Calculated properties

TiSeTe in P-3m1, at the lattice parameters of MoSeTe | DFT (PBE) | D(E) averaged from about 0.2 eV below to about 0.2 eV above EF 0.831 states/eV per atom
orthorhombic PtSi in Pnma, +1.5% uniaxial strain along [100] | WC | D(E) averaged from about 0.2 eV below to about 0.2 eV above EF 0.237 states/eV per atom